Calculated properties

Crystal & Space group & System & Method & Remark & Result \\
\hline
Li$_{2}$GeTe$_{3}$ & P1, no. 1 & - & MACE-MPA-0 (machine-learned potential) & - & formation energy per atom -0.50 eV/atom \\
C16H11BrO & P21/c & at 3 GPa & r2SCAN+D3(BJ) & doubtful: the cell isn't fully relaxed & computed direct gap E$_{g}$,dir 1.831 eV \\
Pd$_{4}$Ag$_{5}$ & Immm, no. 71 & -1.5% isotropic strain within the (100) plane & GGA-PBEsol & - & cell volume per atom 15.4 Å³ per atom \\
Co2PtSiGe & Amm2 & at 6 GPa & GGA-PBEsol & - & magnetic moment 0.00 μB/atom \\
TiSn$_{2}$S$_{2}$Te$_{2}$Se$_{2}$ & C2/m, no. 12 & - & r2SCAN+D3(BJ) & - & density of states N(E) averaged over approximately E$_{F}$ ± 0.2 eV 0.272 states/eV per atom \\
CsAlAsH & P3m1, no. 156 & +2.4% isotropic strain within the (0001) plane & r²SCAN & - & harmonic average of the effective mass of holes over crystal directions 1.278 m₀; elastic strain energy 7.722 meV/atom; direction-averaged in-plane stress σ$_{ip}$ (positive for tension) 2.018 GPa \\
TiNb$_{3}$S$_{8}$ & P$\bar{3}$m1, no. 164 & - & rev-vdW-DF2 & - & cell volume per atom 19.0 Å³ per atom \\
ZnWN$_{2}$ & P6$_{3}$mc, no. 186 & - & HSE & doubtful & computed bandgap energy 0.41 eV \\